RhCoAl2 (space group Fm-3m, No. 225) by RPA@r2SCAN => E_f -0.8 eV/atom
BaCaLaNbO6 (space group Cm) by DFT-PBEsol => E_f -3.1 eV/atom
LuNbGe4 (space group Amm2) by DFT-PBEsol (remark: doubtful: it relaxed to a cell whose proportions differ from the given one's by over 8%) => E_f -0.5 eV/atom
CaAgGe (space group P63/mmc) by DFT-HSE06 (remark: doubtful: it includes the strain energy of another functional's geometry) => E_f -0.4 eV/atom